Simulation summary

When Cr6PdPtN2 (Fm-3m, No. 225) is calculated with PBEsol (remark: doubtful: the cell and its end members may not have kept one structure), the formation energy referenced to the Pm-3m phases of Cr3PtN and Cr3PdN is -0.646 meV/atom.